Crystal & Space group & Case & Theory & Remark & Result \\
\hline
CsK₅I₆O₁₈ & P1, triclinic & nonmagnetic calculation & r2SCAN & - & density 4.18 g cm⁻³; E_coh 3.12 eV per atom \\
Pb₃B₂O₆ & C2/m, monoclinic & - & r2SCAN & - & CBM effective mass 0.62 m_e \\
farringtonite tribasic magnesium phosphate(100) surface & - & - & r2SCAN & - & surface formation energy 1.0 J/m² \\
ScOs (B₂) (Os richness: 0) & - & - & our DFT code (PBE, five facets) & - & mean work function ⟨φ⟩ 2.84 eV; mean surface stress ⟨f⟩ -0.195 N/m \\
Zr₂Si₂AsTe & P4/nmm, tetragonal & - & r2SCAN & - & formation energy per atom -0.9 eV per atom \\
(Mg, In)-codoped AlN (10^16.2 and 10^19 cm⁻³, respectively) grown at 1100 °C, an anion share of 1 and a hydrogen partial pressure of 10^0 bar & - & - & VASP (PBEsol with hybrid band edges) & hydrogen from H2 or its compound with the anion, whichever gives it the lower chemical potential & acceptor level above the valence band maximum 1.22 eV \\
Ca₄GeSbF & I4mm, tetragonal & - & r2SCAN & - & formation energy per atom -1.6 eV per atom \\
LaAsS & Pnma, orthorhombic & - & r2SCAN & - & volume 24 Å³/atom \\
Cu₂BaAsF & R3̄m, rhombohedral & - & HSE06 & - & total magnetic moment per atom 0.0 Bohr magnetons per atom \\
ZrIrSb & F-43m & - & r2SCAN+D4 & - & formation energy per atom -1.1 eV per atom \\
InPt₂La & P6₃/mmc, hexagonal & - & r2SCAN & - & volume 22 Å³/atom \\
lithium zinc orthosilicate & Pc, monoclinic & - & r2SCAN & - & calculated smallest valence-to-conduction band separation at the same k-point 4.79 eV \\